Computed values

- HfSSe, ultrathin sheet: DFT-PBEsol ionization potential (IP) 5.75 eV
- In6Se5S, ultrathin sheet, uniaxially strained by +2% along a shortest lattice vector, transverse dimensions unchanged: DFT (r2SCAN) ionization potential (IP) 6.23 eV
- Hf3S5Se, ultrathin sheet: optB86b-vdW ionization potential (IP) 6.27 eV
- Pb5SnO6, ultrathin sheet: DFT-PBE (remark: doubtful) ionization potential (IP) 4.14 eV
- Sb2SSeI2, sheet, +3% biaxial strain in its plane: PBE+D3(BJ) ionization potential (IP) 6.08 eV
- GaTe, ultrathin sheet, using the GaSe cell parameters: DFT-PBEsol ionization potential (IP) 4.36 eV
- Al2NCl, ultrathin sheet, in-plane strain: +3%, biaxial: HSE06+D3(BJ) ionization potential (IP) 5.93 eV
- PtPdSe2S2, sheet, +0.5% uniaxial strain along a shortest lattice vector: PW91 (remark: doubtful) ionization potential (IP) 5.79 eV
- CrOCl, ultrathin sheet: DFT-PBEsol ionization potential (IP) 5.53 eV
- Bi5SbTe9, ultrathin sheet: optB88-vdW ionization potential (IP) 5.52 eV
- GeSnI4, sheet: DFT-PBE ionization potential (IP) 5.82 eV
- CaGeBr5Cl, ultrathin sheet: DFT-PBEsol ionization potential (IP) 7.19 eV